DFT results

When the reaction Et2S2 → C2H5S* + C2H5S* (Et2S2 = diethyl disulfide) on bare Ru(0001) (1.01 nm² cell) is calculated with r2SCAN+rVV10 (remark: not checked against measurements), the reaction energy before product desorption, relative to the separated reactants, with the surface annealed is -5.25 eV.
We ran optB88-vdW//rev-vdW-DF2 on the reaction Zn(C2H5)F* → ZnF* + C2H5* on Mo(110) (remark: this method puts whole depositions too far uphill) and found that its Δ_rE for separately adsorbed species is -0.83 eV.